Simulation summary

r²SCAN predicts that orthorhombic BaB4O7 (barium tetraborate) in #31 has a ferroelectric switching barrier (upper bound) of 127 meV atom⁻¹, a potential-well depth of the polar phase (upper limit) of 71.3 meV atom⁻¹, an upper limit on the intrinsic ferroelectric switching field Esw of 395 MV/cm and a nonpolar reference energy per atom above the polar state of 107 meV atom⁻¹.